DFT results

[PBE] NbC on nitride planes Al·Al·Al·Al·Al·Al·Al·Al·Al·Ga on GaN at −2.4% strain, In in channel plane 3 (remark: planes in order from the GaN): sheet carrier density = 15.1 10¹²/cm², average barrier height = 2.22 eV, minimum rumpling of a nitride plane = 0.61 Å, 2DEG depth z_2DEG = 6.00 Å, subband splitting ΔE = 1.15 eV
[LDA] TiC/AlN (11 ML)/GaN at +0% strain with In in plane 5 of the channel (remark: planes in order from the GaN): sheet carrier density = 17.8 10¹²/cm², average barrier height = 2.24 eV, minimum rumpling of a nitride plane = 0.55 Å, 2DEG depth z_2DEG = 9.56 Å, subband splitting ΔE = 0.876 eV
[PBE] NbN on ten monolayers of aluminum nitride on GaN strained by +0%, with indium in plane 2 of the channel (remark: planes in order from the GaN): sheet carrier density = 29.1 10¹²/cm², minimum rumpling of a nitride plane = 0.57 Å, 2DEG depth z_2DEG = 3.76 Å, subband splitting ΔE = 0.845 eV
[LDA] TaC on ten monolayers of aluminum nitride on GaN strained by −2.2%, with indium in plane 5 of the channel (remark: planes in order from the GaN): sheet carrier density = 14.8 10¹²/cm², average barrier height = 2.26 eV, minimum rumpling of a nitride plane = 0.58 Å, 2DEG depth z_2DEG = 10.0 Å, subband splitting ΔE = 0.986 eV
[DFT (PBEsol)] Zr on nitride planes Al·Al·Al·Al·Ga·Ga·Ga on GaN at +0.5% strain, In in channel plane 4 (remark: planes in order from the GaN): sheet carrier density = 11.3 10¹²/cm², minimum rumpling of a nitride plane = 0.56 Å, 2DEG depth z_2DEG = 7.76 Å, subband splitting ΔE = 0.952 eV
[LDA] Ti/AlN(11 ML)/GaN at −2.1% strain with In in channel plane 2 (remark: planes in order from the GaN): sheet carrier density = 43.4 10¹²/cm², average barrier height = 1.52 eV, minimum rumpling of a nitride plane = 0.57 Å, 2DEG depth z_2DEG = 3.39 Å, subband splitting ΔE = 1.13 eV
[PBE] TiN on nitride planes Al·Al·Al·Al·Al·Al·Al·Al·Al·Al·Ga on GaN at −2.2% strain, Al in channel plane 4 (remark: planes in order from the GaN): sheet carrier density = 17.0 10¹²/cm², average barrier height = 1.69 eV, minimum rumpling of a nitride plane = 0.61 Å, 2DEG depth z_2DEG = 17.4 Å, subband splitting ΔE = 0.338 eV
[LDA] Hf-gated AlN/GaN (6 ML barrier, ε = −1.6%, In in channel layer 2) (remark: planes in order from the GaN): sheet carrier density = 23.0 10¹²/cm², average barrier height = 1.65 eV, minimum rumpling of a nitride plane = 0.57 Å, 2DEG depth z_2DEG = 3.43 Å, subband splitting ΔE = 1.02 eV